Computed values

amorphous InGaZnO4, O atom (bonded to 2 In, 1 Ga and 1 Zn at 1.94 to 2.19 Å), defect-free, quenched sample 5 by r²SCAN with semicore states (remark: such values missed their lab check; a learned potential made the glass) → ¹⁷O quadrupolar coupling constant C_Q 2.10 MHz